{"compound": "CaMg5P4", "space_group": "P-3m1", "system": "+0.8% biaxial strain in the (0001) plane", "method": "DFT (PBEsol)", "strain energy per atom [meV atom⁻¹]": 1.160, "average in-plane stress (tensile positive) [GPa]": 1.136}
{"compound": "ZrAuCu4", "space_group": "F-43m", "system": "-0.8% biaxial strain in the (111) plane", "method": "EAM (force field)", "strain energy per atom [meV atom⁻¹]": 1.327, "average in-plane stress (tensile positive) [GPa]": -1.955}
{"compound": "BaCaF2", "space_group": "R-3m", "system": "+1.6% uniaxial strain along [11-20]", "method": "DFT (r2SCAN)", "strain energy per atom [meV atom⁻¹]": 0.923, "uniaxial stress (+ tensile, − compressive) [GPa]": 0.692}
{"compound": "molybdenum dinitride (MoN2)", "space_group": "#194", "system": "+2.4% uniaxial strain along [11-20]", "method": "PET-OMAD-S (machine-learned potential)", "strain energy per atom [meV atom⁻¹]": 6.208, "uniaxial stress (+ tensile, − compressive) [GPa]": 8.694}
{"compound": "NaCl-type magnesium selenide", "system": "-2% uniaxial strain along [111]", "method": "PBEsol+D3", "strain energy per atom [meV atom⁻¹]": 2.898, "uniaxial stress (+ tensile, − compressive) [GPa]": -2.223}
{"compound": "BiTaNa2O6", "space_group": "#146", "system": "+1.6% biaxial strain in the (0001) plane", "method": "PET-OMat-S (machine-learned potential)", "strain energy per atom [meV atom⁻¹]": 4.388, "average in-plane stress (tensile positive) [GPa]": 3.477}
{"compound": "C", "space_group": "R-3m", "system": "+2.4% shear strain between [1-100] and [0001]", "method": "DFT (LDA)", "strain energy per atom [meV atom⁻¹]": -0.187, "shear stress [GPa]": -0.148}
{"compound": "TaLi7O6", "space_group": "#146", "system": "-1.5% biaxial strain in the (11-20) plane", "method": "DFT (PBEsol)", "strain energy per atom [meV atom⁻¹]": 2.425, "average in-plane stress (tensile positive) [GPa]": -2.840}
{"compound": "spinel zinc gallium oxide", "space_group": "#227", "system": "-1.5% uniaxial strain along [110]", "method": "BEEF-vdW", "strain energy per atom [meV atom⁻¹]": 1.759, "uniaxial stress (+ tensile, − compressive) [GPa]": -3.291}
{"compound": "Ga3CuIn2O6", "space_group": "#12", "system": "+3% biaxial strain in the (001) plane", "method": "MACE-MPA-0 (machine-learned potential)", "strain energy per atom [meV atom⁻¹]": 18.58, "average in-plane stress (tensile positive) [GPa]": 7.228}
{"compound": "ecandrewsite (zinc metatitanate)", "system": "+2.4% biaxial strain in the (0001) plane, other dimensions held", "method": "PET-OMat-S (machine-learned potential)", "strain energy per atom [meV atom⁻¹]": 16.58, "average in-plane stress (tensile positive) [GPa]": 9.837}
{"compound": "ordered SnS1.5Te0.5", "space_group": "#164", "system": "+0.5% biaxial strain in the (0001) plane", "method": "r2SCAN+rVV10+SOC", "strain energy per atom [meV atom⁻¹]": 0.521, "average in-plane stress (tensile positive) [GPa]": 0.650}
{"compound": "MgGa2SiN4", "space_group": "I-42m", "system": "-1.5% biaxial strain in the (001) plane", "method": "DFT (PBEsol)", "strain energy per atom [meV atom⁻¹]": 3.593, "average in-plane stress (tensile positive) [GPa]": -3.475}
{"compound": "TiSiC2", "space_group": "P-4m2", "system": "+0.8% uniaxial strain along [100]", "method": "SCAN", "strain energy per atom [meV atom⁻¹]": 0.606, "uniaxial stress (+ tensile, − compressive) [GPa]": 2.453}
{"compound": "ordered Sn0.125Ge0.125Si0.75", "space_group": "#25", "system": "+1.5% shear strain between [010] and [001]", "method": "DFT (PBEsol)", "strain energy per atom [meV atom⁻¹]": 0.953, "shear stress [GPa]": 0.930}
{"compound": "TlCs4Br5", "space_group": "#79", "system": "+0.5% biaxial strain in the (001) plane", "method": "DFT (LDA)", "strain energy per atom [meV atom⁻¹]": 0.365, "average in-plane stress (tensile positive) [GPa]": 0.286}
{"compound": "Cu2MgSiS4", "space_group": "#31", "system": "-2.4% biaxial strain in the (010) plane", "method": "SCAN+rVV10", "strain energy per atom [meV atom⁻¹]": 9.949, "average in-plane stress (tensile positive) [GPa]": -3.500}
{"compound": "Nb2Ta2AsN3", "space_group": "#25", "system": "+1.6% biaxial strain in the (001) plane, other dimensions held", "method": "DFT (PBEsol)", "strain energy per atom [meV atom⁻¹]": 12.98, "average in-plane stress (tensile positive) [GPa]": 10.33}
{"compound": "Ga5PAsSb3", "space_group": "#160", "system": "+1.6% biaxial strain in the (10-10) plane", "method": "hybrid DFT (HSE06)", "strain energy per atom [meV atom⁻¹]": 5.445, "average in-plane stress (tensile positive) [GPa]": 2.065}
{"compound": "MgPb2I6", "space_group": "C2/m", "system": "+3% uniaxial strain along [010], other dimensions held", "method": "r2SCAN+D3(BJ)", "strain energy per atom [meV atom⁻¹]": 3.404, "uniaxial stress (+ tensile, − compressive) [GPa]": 0.863}
{"compound": "BaSrTe2", "space_group": "R-3m", "system": "+3% uniaxial strain along [11-20]", "method": "optB86b-vdW", "strain energy per atom [meV atom⁻¹]": 4.228, "uniaxial stress (+ tensile, − compressive) [GPa]": 1.156}
{"compound": "CuAuSn", "space_group": "I4/mmm", "system": "+4.5% uniaxial strain along [110]", "method": "AM05", "remark": "doubtful", "strain energy per atom [meV atom⁻¹]": 7.482}
{"compound": "PbHfSr4O8", "space_group": "#10", "system": "+4.5% shear strain between [001] and [010]", "method": "DFT (PBEsol)", "strain energy per atom [meV atom⁻¹]": 5.837, "shear stress [GPa]": 2.770}
{"compound": "AlB3N4", "space_group": "#215", "system": "-1.5% uniaxial strain along [110]", "method": "GFN1-xTB (tight binding)", "strain energy per atom [meV atom⁻¹]": 2.470, "uniaxial stress (+ tensile, − compressive) [GPa]": -7.369}